First-principles data

| Compound | Space group | System | Theory | Remark | Result |
|---|---|---|---|---|---|
| Pt4VS3Se7 | No. 156 | - | r²SCAN+D3(BJ) | - | density of states within about 0.4 eV of the Fermi level 0.238 states/eV per atom; spin polarisation near the Fermi level 58.80 %; largest spin moment on one atom 1.590 μB |
| BiO2 | I41/amd | - | rSCAN | - | density of states within about 0.4 eV of the Fermi level 0.284 states/eV per atom |
| ZnAuAs | No. 216 | - | HSE06 hybrid DFT | - | density of states within about 0.4 eV of the Fermi level 0.210 states/eV per atom |
| Ni5CoFe4Mn2 | No. 25 | uniaxial strain ε = -0.5% along [010] | HSE06 hybrid DFT | - | density of states within about 0.4 eV of the Fermi level 0.374 states/eV per atom; spin polarisation near the Fermi level -43.33 %; largest spin moment on one atom 3.752 μB |
| Cu2Fe | No. 11 | +3% shear, axes [100] and [010] | r2SCAN meta-GGA | not the ground state | density of states within about 0.4 eV of the Fermi level 0.706 states/eV per atom; largest spin moment on one atom 2.899 μB |
| CoVSi | No. 62 | +5.4% shear, axes [100] and [010] | EV93 | - | density of states within about 0.4 eV of the Fermi level 0.721 states/eV per atom |
| GaNbZrC | No. 187 | P-6m2 chemical order, 0% hetero-pairs | GGA-PBEsol | - | density of states within about 0.4 eV of the Fermi level 0.398 states/eV per atom; energy relative to the P-6m2 order with 33% unlike pairs 23.54 meV/atom |
| Al2Rh3IrW2 | No. 63 | - | r2SCAN meta-GGA | - | density of states within about 0.4 eV of the Fermi level 0.319 states/eV per atom; energy relative to the I4mm order -0.888 meV/atom |